Calculated properties

| compound | case | theory | remark | result |
|---|---|---|---|---|
| bare Mo(110) | band of the symmetric Mo-O stretch of O bonded to C and two Mo (mixed with the skeletal bend at O bonded to C and two Mo; one mode per cell) at the reacting site after the step OMe* → H2C=O* + H* (earlier: OMe is adsorbed alone), 1.1 nm² cell | rev-vdW-DF2 | such values missed their lab check in r2SCAN+rVV10; the product may have lower forms | wave number (harmonic) 469 cm-1 |
| hydroxylated α-cristobalite SiO2(101) (single silanols, 4.9 OH/nm²) | band of the bend of OH bonded to Ga (one mode per cell) at the reacting site after the step Ga-O-H* + HfCl4 → Ga-O-HfCl3* + HCl (earlier: GaMe3 binds at O-H and loses Me as CH4, then H2O replaces the grafted group's Me with OH, releasing CH4 (twice)), cell area 1.6 nm² | r2SCAN+rVV10 | such values missed their lab check in r2SCAN+rVV10; the product may have lower forms | wave number (harmonic) 879 cm-1 |
| hydroxylated m-HfO2(-111) surface (OH coverage: 2.3 nm⁻² terminal, 2.3 nm⁻² bridging) | band of the bend of OH bonded to Al and Hf (mixed with the Al-C stretch of CH2 bonded to Al and C; the lower in wavenumber of 2 such; one mode per cell) at the reacting site after the step O-H* + AlEt3 → O-AlEt2* + C2H6, cell area 1.3 nm² | rev-vdW-DF2 | such values missed their lab check in r2SCAN+rVV10; the product may have lower forms | wave number (harmonic) 567 cm-1 |
| β-Si3N4(0001) with 6.0 NH2 and 6.0 NH per nm² | gain peak (mostly the symmetric C-H stretch of CH2 bonded to C and Ru) in the infrared difference spectrum (after less before, reacting groups only, field normal to the surface, 20 cm-1 line width) of the step Ru(dmbd)(CO)3 → Ru(dmbd)(CO)2* + CO (dmbd = 2,3-dimethylbutadiene), 1.5 nm² cell | r2SCAN+rVV10 | such values missed their lab check in r2SCAN+rVV10; the product may have lower forms | wave number (harmonic) 3079 cm-1 |
| Si(001)-(2×1) slab with the remaining surface sites passivated by hydrogen | band of the Ge-H stretch of GeH bonded to Ge and two Si (one mode per cell) at the reacting site after the step Ge2H6(g) → Ge2H5* + H* (at the two atoms of one dimer (bare Ge and bare Ge)), cell area 2.4 nm² | rev-vdW-DF2 | the product may have lower forms | wave number (harmonic) 1976 cm-1 |
| zinc-blende ZnS | missing S atom neighboring a H interstitial defect (v_S–H_i), charge -1, C2v symmetry, local vibrational mode: the 3rd highest of 3, a bend or wag of H across its bonds to Zn and Zn | r²SCAN | the cell may be too small | wave number within the harmonic approximation 602 cm-1; harmonic frequency calculated in the 64-atom host supercell with one k-point 594 cm-1; wavenumber ν̃ in the harmonic approximation for ²H on the defect's H site 440 cm-1 |
| amorphous InGaZnO4 with 6.9 OH per nm² | band of the Ga-O stretch of OH bonded to Ga (one mode per cell) at the reacting site before the step O-Si(SiCl3)Cl2* + H2O → O-Si(SiCl3)Cl(OH)* + HCl (earlier: Si2Cl6 binds at O-H and loses Cl as HCl; SiCl3 = trichlorosilyl), 1.2 nm² cell | PBEsol | such values missed their lab check in r2SCAN+rVV10; one small patch, and a learned potential made the glass | wave number (harmonic) 602 cm-1 |